Calculated properties

GaP:Si (F-43m, N_Si = 7.7×10²⁰ cm⁻³, 3.12% of P sites), periodically repeated neutral dopants, lattice constants fixed at the undoped r2SCAN values, no SOC; DFT-r2SCAN (remark: not checked against measurements); dopant scattering strength for holes 0.27 eV from the band edge at scattering vector 0.58 Å⁻¹, as rms matrix element times cell volume 94 eV Å³